Calculated properties

Q: What does r2SCAN meta-GGA give for the recoil ejection of Cl from the surface of dimerized Ge(100) (2×1) with a single Cl chemisorbed on every dimer atom (PKA: outermost Cl with 1 Cl–Ge bond to the surface, direction: outward normal, cell: 1.28 nm², temperature: 0 K) (remark: Bader's method divides the host's own bonds unreliably)?
A: The mean Bader charge of the Ge bonded to it (before the kick) is 0.48 e.

Q: What does r2SCAN meta-GGA give for the recoil ejection of H from the surface of H-terminated Si0.5Ge0.5(100)-(2×1) (one H per dimer atom) (PKA: outermost H with 1 H–Ge bond to the surface, direction: outward normal, cell: 1.22 nm², temperature: 0 K) (remark: Bader's method divides the host's own bonds unreliably)?
A: The mean Bader charge of the Ge bonded to it (before the kick) is 0.20 e.